{"compound": "single Cu adatom at an A-type step on Cu(111) with Ta in every other edge site", "method": "GGA-PBEsol", "remark": "the same calculation in r2SCAN+rVV10 missed its lab check on metal adatoms; the added element's arrangement is assumed", "adsorption energy at the step's foot, from the free atom (negative if bound) [eV]": -4.041}